{"formula": "α-cristobalite SiO2(101) with a single-silanol density of 4.9 nm⁻²", "case": "reaction O-SiH2(NEt2)* + N2H4 → O-SiH2(NHNH2)* + HNEt2 (co-reactant's ligand exchange; following O-H* + SiH2(NEt2)2 → O-SiH2(NEt2)* + HNEt2; the grafted Si is bonded to one O of the surface), cell area 1.63 nm²", "xc": "transition-state theory on HSE06-D3(BJ)//r²SCAN+rVV10 with a CCSD(T) cluster correction", "remark": "r2SCAN+rVV10 missed its lab check on barriers; a higher saddle may lie on the way; the products lie above the transition state", "log10(k_f/s⁻¹) at 300 °C starting from the adsorbed pre-reaction complex": 3.7, "log10(k_f/s⁻¹) at 400 °C starting from the adsorbed pre-reaction complex": 4.8}